| formula | symmetry | functional | result | experiment |
|---|---|---|---|---|
| NaBeN | P4/nmm | DFT-r2SCAN | mass density 2.69 g cm⁻³; E_hull (compound itself excluded from the hull) 83 meV per atom; cohesive energy of the solid 3.88 eV atom⁻¹ | - |
| Sr₃NiNb₂O₉ (strontium nickel niobate) | P3̄c1 | r²SCAN+U | mass density 5.67 g cm⁻³ | - |
| double perovskite Sr2AlTaO6 | Fm-3m | DFT-r2SCAN | mass density 6.74 g cm⁻³; E_hull (compound itself excluded from the hull) -55 meV per atom; cohesive energy of the solid 6.59 eV atom⁻¹ | - |
| SiBCP | Pmn2₁ | r²SCAN+rVV10 | mass density 3.10 g cm⁻³; cohesive energy of the solid 5.92 eV atom⁻¹ | - |
| wurtzite boron nitride | - | DFT-r2SCAN | mass density 3.49 g cm⁻³; cohesive energy of the solid 6.79 eV atom⁻¹ | density 3.49 g/cm³ (w-BN, wurtzite-like); BN (cubic, F-43m): cohesive energy 309 kcal/mol (four-coordinate structure) |
| Ga₄PtRbGe₂ | P4/mmm | r²SCAN+rVV10 | mass density 7.33 g cm⁻³; E_hull (compound itself excluded from the hull) 35 meV per atom; cohesive energy of the solid 3.71 eV atom⁻¹; DOS at E_F 0.31 per eV per atom | - |
| AcSCl | Pnma | r²SCAN+rVV10 | mass density 6.05 g cm⁻³; E_hull (compound itself excluded from the hull) -1 meV per atom; cohesive energy of the solid 5.48 eV atom⁻¹ | - |
| HgMo₂RbSb₅ | I4/mcm | DFT-r2SCAN | mass density 7.00 g cm⁻³; cohesive energy of the solid 2.78 eV atom⁻¹; DOS at E_F 0.387 per eV per atom | - |